Calculated properties

MnTl$_{4}$Br$_{6}$ (No. 229) | r2SCAN+U+rVV10 | maximum local magnetic moment 4.58 Bohr magnetons | net magnetization 0.00 T | energy advantage of parallel spin alignment over the best alternative arrangement -1 meV per magnetic atom
NbOI$_{3}$ (No. 5) | DD-r2SCANH with spin-orbit coupling | calculated band-gap energy 1.7 eV